DFT results

crystal; system; method; remark; mean ICOHP of the intact Si–O back bonds before modification, for surface Si bonded to 1 F of the added atoms [eV]; mean ICOHP of the intact Si–O back bonds after modification, for surface Si bonded to 1 added F [eV]
reconstructed SiO₂ (α-cristobalite) (101) with NH₂, after replacing 2.5 NH₂ per nm² by F; 1.63 nm² cell; r²SCAN+rVV10; "from a provisional projection; the surface is metastable, as it has a lower form"; -8.89; -9.16